Computed values

| Compound | Space group | experimental value | Method | Formation energy [eV per atom] |
|---|---|---|---|---|
| K2MgBr4 | I4/mmm | - | r²SCAN+rVV10 | -1.8 |
| Lu4MnS7 | C2/m | - | DFT-r2SCAN | -2.1 |
| Zn5Al7 | P-3m1 | - | DFT-r2SCAN | 0.0 |
| BaSr2Ag | Pnma | - | DFT-r2SCAN | -0.1 |
| orthorhombic CaMoO3 | - | formation enthalpy = -1238 kJ/mol, or -2.566 eV/atom | DFT-PBEsol | -2.5 |
| Cs2HfF6 | P-3m1 | - | DFT-HSE06 | -3.6 |
| P4S6 | P2_1/m | P2S3 (phase not stated): formation enthalpy = -19.2 kcal/mol (298 K) | r²SCAN+rVV10 | -0.2 |
| Zr3Pt4 | R-3 | - | DFT-r2SCAN | -1.2 |
| FePd7 | I4/mmm | - | DFT-r2SCAN | -0.1 |
| MgTiN2 | P63/mmc | - | DFT-r2SCAN | -1.4 |
| Zr2CSe MAX phase | - | - | r²SCAN+rVV10 | -1.4 |
| YNiAl2 | Cmcm | - | DFT-r2SCAN | -0.7 |
| Y3Te2 | R-3m | - | DFT-r2SCAN | -1.2 |
| Li2BaGa3 | Cmcm | - | DFT-r2SCAN | -0.4 |
| AgZn2InTe4 | I-4 | - | r²SCAN+rVV10 | -0.4 |
| NaNb15N16 | Fmm2 | - | DFT-r2SCAN | -1.3 |